Calculated properties

Formula & Symmetry & System & Method & Remark & Result & measured \\
\hline
amorphous Si$_{3}$N$_{4}$ with surface densities of 4.3 NH$_{2}$ and 4.3 NH per nm² & - & RuO4 adsorbed on a full inhibitor layer of acetic acid (bound by AcOH + NH2* → C2H3O2* + NH3; 4.3 per nm²), simulation cell cross-section 1.16 nm² & transition-state theory on r2SCAN+rVV10 & not checked against measurements; one patch of a glass that a learned potential made; the slab has a lower form; with estimated vibrations & Arrhenius activation energy for molecular desorption (250 °C) 0.55 eV; log10 A (s⁻¹), molecular desorption, 250 °C 15.4; base-10 logarithm of the rate constant for desorption of the intact molecule in s⁻¹ at 150 °C 8.8; base-10 logarithm of the rate constant for desorption of the intact molecule in s⁻¹ at 250 °C 10.1; base-10 logarithm of the rate constant for desorption of the intact molecule in s⁻¹ at 350 °C 10.9 & - \\
α-quartz silicon(IV) oxide & P3$_{2}$21 & As-O pair (As$_\text{Si}$–O$_\text{i}$), defect charge -1, C1 point symmetry & PBEsol at r2SCAN's lattice & - & O–Si bond length at the defect (72-site supercell, single k-point) 1.692 angstrom & - \\
gaseous SiMe3(iPr) & - & name: isopropyltrimethylsilane & ωB97X-D3(BJ) & - & Hirshfeld atomic charge of Si 0.38 e; charge per CH3 ligand (Hirshfeld) -0.10 e; net Hirshfeld charge on the isopropyl fragment -0.08 e & - \\
a regular Zn-O bond near the interface of amorphous HfO2 on amorphous InGaZn4O7 & - & 0.2 Å into the amorphous HfO2 from interface 1, total charge 0, reaction: among the atoms of Zn-O + HF, a step that breaks Zn-O, Zn-O, Hf-O, Hf-F, Hf-O, Hf-O, Hf-F, Hf-O and O-H and forms Ga-O, Hf-O, Hf-O, Hf-O, Hf-F, Hf-F and O-H & r2SCAN+rVV10 & one path at one site in one model; a more direct path may be much lower; not checked against measurements & forward barrier height 1.64 eV; reverse barrier 1.23 eV & - \\
single Rh adatom at an A-type step on Rh(111) with Ti in every other edge site & - & - & transition-state theory on PBEsol & the same calculation in r2SCAN+rVV10 missed its lab check on barriers; the added element's arrangement is assumed; the prefactor is assumed, and may be tenfold off; only a scale, as the barrier is under 3 kT & rate constant k(25 °C) per path for descent of the step by the exchange mechanism 7.3e+11 s⁻¹; rate constant k(100 °C) per path for descent of the step by the exchange mechanism 9.1e+11 s⁻¹; rate constant k(250 °C) per path for descent of the step by the exchange mechanism 1.2e+12 s⁻¹; rate constant k(400 °C) per path for descent of the step by the exchange mechanism 1.4e+12 s⁻¹ & - \\
rock-salt SnP & Fm-3m & - & GGA-PBEsol & - & unit cell dimension a 5.5138 angstrom & a = 5.536 Å (NaCl type, high-pressure phase quenched to ambient, powder X-ray diffraction) \\
Σ73 (11 -3 4)[11-2] symmetric tilt grain boundary in bcc W & - & - & RPBE & not checked against measurements & work of separation 4.59 J/m2 & - \\
CHNH$_{2}$* ⟶ CHNH* + H* at the Al-terminated (110) facet of γ-phase TiAl & - & - & rev-vdW-DF2 & - & nitrogen-hydrogen distance in the activated complex (bond being broken) 1.17 angstrom; magnitude of the TS imaginary frequency with the slab atoms held fixed 302 cm⁻¹; net adsorbate charge at the transition state from Bader analysis -1.60 e; ΔZPE‡ (forward) -0.11 eV & - \\
a Si vacancy with added 2 H near the interface of SiO2 on 4H-SiC(11-20) & - & 2.3 Å into the 4H-SiC from interface 1 & HSE & one site in one model; not checked against measurements & binding energy (positive if bound) relative to 2 separate atoms of interstitial H 6.8 Å into the 4H-SiC (Fermi level at the CBM of 4H-SiC) 6.11 eV & - \\
Si0.5Ge0.5(100)-(2×1), with one Cl on each dimer atom & - & one impact of a neutral 50 eV Ar atom, incident along the normal, aimed at a point 0.1 Å from the middle of the widest gap between the top atoms, on a line that passes 1.85 Å from Ge 1.2 Å below the top and 0.23 Å from Ge 2.5 Å below the top, slab at 0 K, at the moment of the greatest force on the projectile & r2SCAN+rVV10 on r2SCAN geometries & not checked against measurements; one trajectory, not a mean & system potential energy measured from that of the unperturbed target and the free projectile 34.01 eV & - \\
aqueous [Al(HO2)3(H2O)3] & - & octahedral, singlet, ligand bound by 3 O, protonated at O ×3; ligand, in any protonation state: peroxide & B3LYP-D4/C-PCM with no outer waters & - & length of the shortest bond between Al and the ligand's O 1.854 angstrom; longest bond length from Al to the ligand's O 1.878 Å; shortest Al–OH2 bond length 1.969 angstrom; longest Al–OH2 bond length 1.997 angstrom & - \\
free pair of neutral silicon and zinc atoms & - & pair energy minus the sum of the isolated-atom energies, lowest state found & scalar-relativistic MP2 & not checked against measurements & V(r = 0.2 Å) 8020.4 eV; V(r = 0.25 Å) 5039.6 eV; V(r = 0.3 Å) 3294.9 eV; V(r = 0.35 Å) 2226.9 eV; V(r = 0.4 Å) 1546.9 eV; V(r = 0.45 Å) 1108.8 eV & - \\
H-terminated Si(001)-(2×1) with one subsurface C atom directly below the reaction site & - & reaction Si2H6(g) + H* → SiH3* + SiH4(g) (exchange with a surface group; the molecule's Si atom gives one of its own H atoms to the leaving group, and takes the surface's) at a surface Si atom, periodic surface cell, 2.36 nm² & RPBE//r2SCAN+rVV10 & not checked against measurements & E$_{a}$ from the adsorbed state 1.61 eV; transition-state energy relative to the separated reactants 1.98 eV; reverse reaction barrier relative to the adsorbed product state 1.72 eV; energetic span δE, max(E$_{j}$ − E$_{i}$) with state j after state i, desorption included 1.98 eV & - \\
cubic diamond (carbon) & - & substitutional Al dopant (Al$_\text{C}$), N↑ − N↓ equivalent to 1 μB at q = 0 and 0 μB at q = -1 & HSE & other motions may carry the capture; the carrier changes its orbital on the way; such barriers missed their lab check, and real ones can be far lower & Marcus barrier for hole capture in charge state -1 0.52 eV & - \\
rhombohedral (R3m) InGaZnO$_{4}$ in which 6.25% of the In is replaced by Ta ([Ta] = 7.7×10²⁰ cm⁻³) & - & crystal with separate Ga and Zn layers, neutral dopants in a periodic supercell, undoped r2SCAN lattice parameters, without SOC & r²SCAN & not checked against measurements & free-electron density normalized to the dopant density (n/N$_{dop}$) 2 & - \\
HfO$_{2}$ in space group Pca2₁ (No. 29) & - & on a (011) polar-phase template at -2% epitaxial strain, each phase in its own minimum-energy orientation & r²SCAN & not checked against measurements & shortest pseudocubic lattice parameter 5.034 angstrom; pseudocubic lattice parameter b$_{pc}$, with a$_{pc}$ ≤ b$_{pc}$ ≤ c$_{pc}$ 5.047 angstrom; longest edge of the pseudocubic cell 5.142 angstrom & - \\
Si3Ge (P-4m2) with Al on 2.08% of the Si sites (7.5×10²⁰ cm⁻³) & - & ordered alloy, periodic array of neutral dopants, site beside 2 Si and 2 Ge, at the undoped r2SCAN lattice, site symmetry mm2, no spin-orbit coupling & HSE06 on r2SCAN geometries & not checked against measurements; another form is close in energy, and other methods may prefer it & band velocity renormalization v/v$_{undoped}$ at the Fermi surface (corrected for Brillouin-zone folding) 0.99; spectral weight of the band crossing E$_{F}$ after unfolding 91 %; Al-projected weight of the band at E$_{F}$ 3.0 %; site-projected band weight at the Fermi surface (replaced atom, before doping) 1.4 % & - \\
substitutional fluorine impurity (F_O) in amorphous In-Ga-Zn-O of composition In:Ga:Zn = 2:2:1 & - & in place of an O atom that had three In neighbors at 2.05, 2.07 and 2.14 Å, Fermi level at the bottom of the conduction band, with 1/2 F$_{2}$ and 1/2 O$_{2}$ as references & HISS & a learned potential made the glass; not checked against measurements; one site in one model; includes a lasting rearrangement of the glass & E^f (q = -1) 0.47 eV & - \\
P42/nmc tetragonal HfO$_{2}$, Y on 6.25% of cation sites, compensating O vacancies on 1.56% of O sites & - & -1% biaxial strain relative to the polar phase's (111) plane, lowest-energy orientation for this phase, one Hf$_{30}$Y$_{2}$O$_{63}$ SQS cell & DFT-LDA & the same calculation in r2SCAN+rVV10 missed its lab check; the tetragonal cell is distorted, and is tetragonal only on average & average clamped static dielectric constant 31.1; clamped static out-of-plane κ for a fourfold axis about 55° to the film normal 29.7; smallest principal component of the clamped static dielectric tensor 21.3; median principal value of the static relative permittivity tensor, constant strain 31.8; largest principal static ε$_{r}$ at constant strain 40.3 & - \\
a free-standing (110) film of 6 cation layers cut from tetragonal (P42/nmc) ZrO2 & - & indexed on a 3.6 × 3.6 × 5.2 Å cell, with 2 × (O added as a peroxide) on each face per 26 Å² cell & one-shot HSE06 on r2SCAN+rVV10 orbitals and geometries & not checked against measurements & surface energy per unit area (mean of both faces, relative to the crystal and free O2 at 0 K) 2.0 J/m2; formation energy relative to monoclinic P21/c bulk and gas-phase O$_{2}$ at 0 K 647.3 meV per cation; polymorph energy of the bulk from which the slab was cut, measured from the monoclinic (P21/c) bulk 96.6 meV per cation; adsorption energy per O atom as peroxide, relative to the bare film and O$_{2}$ (negative if favorable) 0.178 eV; IP − IP_bare (each from the bulk valence band edge and averaged over both faces) 0.34 eV & - \\
gas-phase ion-pair formation e⁻ + CH3C≡CH → C2H⁻ + CH3⁺ + e⁻ & - & parent molecule: propyne & r2SCAN-D4//ωB97X-D3(BJ) & not checked against measurements & thermochemical onset at 0 K 12.47 eV & - \\
one additional O atom incorporated in an amorphous Ta$_{50}$N$_{32}$O$_{18}$ matrix & - & average over simulation cells & r²SCAN & not checked against measurements; the chain of hops may not join up in DFT; exchange with the host's own atoms wasn't searched, and may be easier; a learned potential made the glass & zero-point correction to the activation energy of permeation (from triplet O2 gas) 0.02 eV; zero-point correction to the activation energy of diffusion -0.02 eV & - \\
amorphous InGaZnO4 of low density (5.53 g/cm³) & - & O atom (bonded to 2 In, 1 Ga and 1 Zn at 1.93 to 2.34 Å), defect-free, quenched sample 7 & r2SCAN with semicore states & such values missed their lab check; a learned potential made the glass & ¹⁷O quadrupole coupling constant (C_Q) 1.26 MHz & - \\
a shorted capacitor of wurtzite Al0.86Sc0.14N (0001) between Pt(111) electrodes & - & 8 cation planes thick, ordered alloy with zigzag chains of the rarer cation, fcc Pt strained to fit the film, abrupt single-domain model & r2SCAN+rVV10 & not checked against measurements & P$_{⊥}$(mid-film)/P$_{⊥}$(bulk) 101 % & - \\
defective α-AlF$_{3}$(01$\bar{1}$2) surface with one AlF$_{3}$ added as an ad-unit & - & reaction Al* + F* + H2(g) → AlH* + HF(g) at the added Al atom (originally bonded to 5 F), 1.92 nm^2 surface supercell & HSE06-D3(BJ)//r2SCAN+rVV10 & not checked against measurements & energy change on ligand uptake 1.55 eV & - \\
the aqueous reaction HCl + SiF(OH)2(OSiH3) → SiH3(OH) + SiFCl(OH)2 & - & undissociated molecules at 1 mol/L in pure water, no explicit solvent & r2SCAN-D4/SMD//B3LYP-D4 & checked against only a few measurements & Gibbs free energy of reaction at 25 °C 18.5 kJ/mol & - \\
fluorine substituting for oxygen in amorphous Ga$_{2}$O$_{3}$ & - & O site, originally CN = 3 with r(O–Ga) = 1.86, 1.86, 1.89 Å & HSE & a learned potential made the glass; not checked against measurements; one site in one model; may include the glass's own relaxation & transition level ε(+1/-1) measured down from the CBM 0.05 eV & - \\
α-Al2O3 & R-3c & As on O's site, charge +1 & r²SCAN & such values missed their lab check & O 1s XPS binding energy shift from the pristine host (initial-state approximation, one atom 2.0 Å away from the defect center) 1.50 eV; O 1s XPS binding energy shift from the pristine host (initial-state approximation, one atom 2.6 Å away from the defect center) -0.79 eV; average change in oxygen 1s binding energy from its perfect-crystal value for 2 atoms 2.7 Å from the defect center (initial-state approximation) 0.27 eV; O 1s XPS binding energy shift from the pristine host (initial-state approximation, one atom 2.8 Å away from the defect center) 0.55 eV; O 1s XPS binding energy shift from the pristine host (initial-state approximation, one atom 2.9 Å away from the defect center) 0.38 eV; initial-state O 1s BE shift vs. pristine bulk (2-atom average, 3.0 Å from defect center, 3rd highest value of 3 site types there) 0.34 eV & - \\
clean TiN(100) slab & - & surface N atom (bonded to 5 Ti, and to Al of the adsorbate; 0.1 Å above the adsorbate-free surface's top heavy atom) beside intact adsorbed AlMe3, adsorbed at an areal density of 0.86/nm² & r2SCAN on r2SCAN+rVV10 geometries & - & atoms-in-molecules (AIM) charge on N in the ground state -2.00 e; Q$_{Bader}$ of N (final state, incl. core-hole charge) -1.63 e & - \\
[Al(C$_{3}$H$_{2}$O$_{4}$)(OH)(H$_{2}$O)$_{3}$]⁰(aq) & - & octahedral, singlet, ligand bound by 2 carboxyl O; ligand, in any protonation state: malonate & B3LYP-D4/C-PCM with 12 explicit outer waters & - & d$_{av}$(Al–O_carboxyl) 1.880 angstrom; Al–O(H) bond length (avg.) 1.819 angstrom; average Al–OH₂ bond length 1.963 angstrom; number of hydrogen bonds donated to outer-sphere water molecules 7; number of H-bonds accepted from outer-shell waters 6 & - \\
gas-phase dissociative electron attachment e⁻ + HfMeCl3 → HfMeCl2 + Cl⁻ & - & - & ωB97M-V//ωB97X-D3(BJ) & not checked against measurements & thermochemical onset at 0 K 1.84 eV & - \\
HI adsorbed on the Si-terminated (112) surface of tetragonal WSi$_{2}$ & - & - & optB88-vdW//rev-vdW-DF2 & the same calculation in rev-vdW-DF2 missed its lab check on binding energies; some starts fell apart, so it may be short-lived & harmonic Gibbs free energy of adsorption at 10 Pa and 200 °C 0.69 eV; harmonic Gibbs free energy of adsorption at 10 Pa and 300 °C 0.90 eV; harmonic Gibbs free energy of adsorption at 10 Pa and 400 °C 1.11 eV & - \\